First-principles data

Formula, Symmetry, Case, experiment, Method, Remark, Result
InGaS2, P6_3mc, +3% (0001) biaxial strain, -, r2SCAN+D3(BJ), -, mean atomic volume 24.8 Å³/atom
Co4GeSi, Pmc2_1, "spin-polarized, FM", -, DFT (PBEsol), -, net magnetization 0.20 μ_B/atom
VSnSSe3, P3m1, -, -, DFT-LDA, -, density of states N(E) averaged over approximately EF ± 0.2 eV 0.391 states/eV per atom; spin polarization near the Fermi level 49.01 %; largest on-site spin moment 1.060 Bohr magnetons
MoNbS2Se2, P-6m2, -, -, PBE+D3(BJ), -, heat of formation -0.89 eV/atom
CoCu, P3m1, +1.5% (0001) biaxial strain, -, WC, -, density of states N(E) averaged over approximately EF ± 0.2 eV 0.725 states/eV per atom; spin polarization near the Fermi level -53.50 %; largest on-site spin moment 1.667 Bohr magnetons
GaB2N3, Imm2, -0.8% (001) biaxial strain, -, DFT (PBEsol), without LO-TO splitting, highest Γ-point phonon frequency 965 cm^-1
InGa3Te2Se2, P3m1, -0.8% biaxial strain in the (0001) plane, -, PBE+D4, -, mean atomic volume 27.9 Å³/atom
AgAsSe2, R-3m, -, -, DFT (PBEsol), doubtful, density of states N(E) averaged over approximately EF ± 0.2 eV 0.143 states/eV per atom
Sn, Ia-3, -, "Sn (β-Sn, I41/amd): highest zone-centre phonon 126.6 cm⁻¹ (Γ5 mode, zero-pressure value of fit to pressure data, Raman spectroscopy)", DFT (PBEsol), without LO-TO splitting, highest Γ-point phonon frequency 174 cm^-1
TaNbTe8, P422, -, -, DFT (PBEsol), -, mean atomic volume 29.9 Å³/atom
PbReO3, P6_3mc, -, -, MACE-MPA-0 (machine-learned potential), doubtful: it relaxed to a cell whose proportions differ from the given one's by over 8%, heat of formation -1.31 eV/atom
Pb2OFCl, Cmme, -, -, SevenNet-l3i5 (machine-learned potential), -, heat of formation -1.61 eV/atom
YGaAl2N4, C2/m, [100] axis strained uniaxially by +1%, -, PET-MAD-S 1.6 (machine-learned potential), -, mean atomic volume 10.2 Å³/atom
defect chalcopyrite ZnGa2Se4, -, -, "density 5.21 g/cm³ (defect chalcopyrite, structure assignment uncertain), a = 5.496, c = 10.99 Å (thiogallate)", r2SCAN meta-GGA, -, mass per unit volume 5.107 g/cm^3; mean nearest-neighbour (NN) spacing 2.428 Å; a-axis lattice constant 5.566 Å; unit-cell parameter c 10.93 Å; average distance from the Zn site to its 4 nearest neighbors 2.466 Å
α-SnO, -, -, -, DFT-LDA, -, density of states N(E) averaged over approximately EF ± 0.2 eV 0.053 states/eV per atom
rorisite (CaFCl), P4/nmm, +3.6% (100) biaxial strain, -, r2SCAN meta-GGA, -, E_strain 12.04 meV/atom; mean in-plane stress σ∥ (positive = tensile) 3.212 GPa
Cd3SeTe2, C222, -1.5% biaxial strain in the (100) plane, -, MACE-MPA-0 (machine-learned potential), -, mean atomic volume 29.9 Å³/atom
CrGaO3, R32, +0.75% biaxial strain in the (0001) plane, -, DFT (PBEsol), -, largest on-site spin moment 2.648 Bohr magnetons; E_strain 1.176 meV/atom; mean in-plane stress σ∥ (positive = tensile) 2.867 GPa
In2GaAlSe6, P-6m2, -, -, SevenNet-0+D3(BJ) (machine-learned potential), -, mean atomic volume 24.5 Å³/atom
Cd8STe7, Pmmm, -, -, PET-OMAD-S (machine-learned potential), -, heat of formation -0.28 eV/atom
Ge3Sn3N8, P-6, -, -, PET-OMat-S (machine-learned potential), without LO-TO splitting, highest Γ-point phonon frequency 812 cm^-1
cubic perovskite PbSnO3, -, -, -, DFT (PBEsol), -, lowest zone-centre optic mode frequency (negative when imaginary) -114.5 cm^-1
AlB3N4, Pmm2, -, -, PBE+D3(BJ), -, a-axis lattice constant 2.640 Å; lattice parameter b 6.383 Å; unit-cell parameter c 4.706 Å; mass per unit volume 2.417 g/cm^3; mean nearest-neighbour (NN) spacing 1.500 Å
Ni3S4, Fd-3m, -2.4% biaxial strain in the (001) plane, -, WC, -, density of states N(E) averaged over approximately EF ± 0.4 eV 0.560 states/eV per atom